{"compound": "LaCu2(10-11) (P6/mmm)/NiSi(001) (Pnma), fit 2", "method": "r2SCAN+rVV10", "work of interfacial separation [J/m²]": 2.98, "minimum atom–atom distance between film and substrate [angstrom]": 2.34, "junction contact potential [eV]": -1.79}